Simulation summary

r²SCAN gives MgAg3(100) surface in I4/mmm, No. 139 (10.2-Å-thick slab) an electronic DOS in a window of about ±0.2 eV centered on the Fermi energy of 0.371 states/eV per atom.

optB88-vdW predicts that AlGa2B3N3As3 in P-62m, No. 189 has a conduction-band effective mass of 0.30 mₑ.

PBE gives WGeSi(001) surface in C2/m, No. 12 (12.2-Å-thick slab) a vacuum work function of 4.81 eV.

PBEsol gives MgBe5B4O12 in P2/m a reciprocal of the direction-averaged inverse hole effective mass of 1.808 mₑ.